When chalcopyrite zinc silicon nitride is calculated with a learned potential, quasi-harmonic to first order, on a structure that the potential relaxed and DFT didn't, the average linear thermal expansion coefficient at 300 K (machine-learning potential) is 3.8 10⁻⁶/K, the mean αL (ML potential, 300–1000 K) is 5.4 10⁻⁶/K, the average Grüneisen parameter at 300 K from a machine-learning potential is 0.96, the αV KT (300 K, ML potential) is 2.42 MPa/K, the a-axis CTE at 300 K (MLIP) is 5.5 10⁻⁶/K and the linear thermal expansivity parallel to b at T = 300 K (machine-learned force field) is 5.5 10⁻⁶/K.
We ran a learned potential, quasi-harmonic to first order, on a structure that the potential relaxed and DFT didn't on MoTcP₂ (space group P6̄m2) and found that its average linear thermal expansion coefficient at 300 K (machine-learning potential) is 5.5 10⁻⁶/K, its mean αL (ML potential, 300–1000 K) is 6.2 10⁻⁶/K, its average Grüneisen parameter at 300 K from a machine-learning potential is 1.50, its αV KT (300 K, ML potential) is 3.75 MPa/K, its a-axis CTE at 300 K (MLIP) is 5.5 10⁻⁶/K and its linear thermal expansivity parallel to b at T = 300 K (machine-learned force field) is 5.5 10⁻⁶/K.